First-principles data

At the r2SCAN level, the Al_Ru + B_i defect complex in ruthenium metal [No. 194] (supercell of 96 sites, pair distance 2.10 Å, 2 shared host neighbours, B with 5 neighbouring Ru) shows a closest B-Ru contact of 2.01 Å.